Q: What does optB88-vdW//rev-vdW-DF2 give for the HF/Mo(321) adsorption system (remark: the same calculation in rev-vdW-DF2 missed its lab check on binding energies)?
A: The free energy of adsorption with harmonic vibrational contributions at 200 °C and 10 Pa is 0.43 eV, the free energy of adsorption with harmonic vibrational contributions at 300 °C and 10 Pa is 0.64 eV and the free energy of adsorption with harmonic vibrational contributions at 400 °C and 10 Pa is 0.84 eV.